{"compound": "Nb2Cu3Al", "space_group": "P63/mmc", "system": "(10-10) surface, 8.5 Å film", "method": "r²SCAN", "density of states within about 0.2 eV of the Fermi level [states/eV per atom]": 0.679, "spin polarisation near the Fermi level [%]": -12.45, "largest spin moment on one atom [μB]": 0.433}
{"compound": "MgPtPd4", "space_group": "Cmmm", "system": "(100) surface, 5.9 Å film", "method": "r²SCAN+SOC", "density of states within about 0.2 eV of the Fermi level [states/eV per atom]": 1.097}
{"compound": "Ag4CuIn", "space_group": "P3m1", "system": "(11-20) surface, 7.3 Å film", "method": "HSE06", "density of states within about 0.2 eV of the Fermi level [states/eV per atom]": 0.301}
{"compound": "TaFeRhZn(110) slab", "space_group": "#216", "system": "6.4 Å film", "method": "r²SCAN", "density of states within about 0.2 eV of the Fermi level [states/eV per atom]": 0.690, "spin polarisation near the Fermi level [%]": -20.42, "largest spin moment on one atom [μB]": 2.605}
{"compound": "CaCu2Al", "space_group": "#166", "method": "vdW-DF-C09", "density of states within about 0.2 eV of the Fermi level [states/eV per atom]": 0.433, "mean Fermi velocity [10⁵ m/s]": 7.463}
{"compound": "FePd3", "space_group": "R-3m", "method": "r²SCAN", "density of states within about 0.2 eV of the Fermi level [states/eV per atom]": 0.745, "mean Fermi velocity [10⁵ m/s]": 4.318, "spin polarisation near the Fermi level [%]": -52.20, "largest spin moment on one atom [μB]": 3.330, "measured": "FePd3 (Cu3Au type, Pm-3m): ordered moment = 2.73 μB (for Fe, 300 K, neutron diffraction and magnetization)"}
{"compound": "Ir(311) slab", "system": "10.4 Å film", "method": "LDA", "density of states within about 0.2 eV of the Fermi level [states/eV per atom]": 1.143}
{"compound": "L21 ScNi2Ga", "method": "LDA", "density of states within about 0.2 eV of the Fermi level [states/eV per atom]": 0.600, "mean Fermi velocity [10⁵ m/s]": 4.786}
{"compound": "ZrWMoN2", "space_group": "#9", "method": "vdW-DF-cx", "density of states within about 0.2 eV of the Fermi level [states/eV per atom]": 0.443}
{"compound": "KRh2P2", "space_group": "#139", "method": "r²SCAN+D3(BJ)-ATM", "density of states within about 0.2 eV of the Fermi level [states/eV per atom]": 0.283}
{"compound": "TiMnRuSn(110) slab", "space_group": "#216", "system": "4.3 Å film", "method": "LDA", "density of states within about 0.2 eV of the Fermi level [states/eV per atom]": 1.036, "spin polarisation near the Fermi level [%]": -55.01, "largest spin moment on one atom [μB]": 2.564}
{"compound": "AgIn3", "space_group": "#187", "method": "SCAN+rVV10", "density of states within about 0.2 eV of the Fermi level [states/eV per atom]": 0.419, "mean Fermi velocity [10⁵ m/s]": 10.78}